1. Si(100)-(2×1), with one Cl on each dimer atom, recoil ejection of Cl from the surface, kick 25° from the outward normal at a random open azimuth to the Cl atom, which has 1 Cl-Si bond to the surface and is outermost, 1.18 nm² cell at 0 K: PBEsol on r2SCAN geometries (remark: the same calculation in r2SCAN missed its lab check on differences between elements' cohesive energies) frozen-geometry removal energy E_rem of neutral Cl 4.33 eV